formula & symmetry & case & theory & remark & energy relative to the Cmmm structure [meV/atom] \\
\hline
VW & Fd$\bar{3}$m, #227 & - & PET-OMAD-S (machine-learned potential) & - & -10.21 \\
Pt$_{3}$Cu & I4/mmm, #139 & - & MEAM (force field) & - & -10.54 \\
zeta-V$_{4}$C$_{3}$ & - & - & vdW-DF2 & doubtful: it includes the strain energy of another functional's geometry & -3.80 \\
Ta$_{2}$O$_{5}$ & Cmmm, #65 & started as P2/m & BEEF-vdW & - & 0.00 \\
B2 TiIr & - & - & LDA & doubtful: it includes the strain energy of another functional's geometry & 109.5 \\
VAl & Cmcm, #63 & - & LDA & doubtful: it includes the strain energy of another functional's geometry & 99.60 \\
NbW & Fd$\bar{3}$m, #227 & - & RPA@r²SCAN & - & -31.55 \\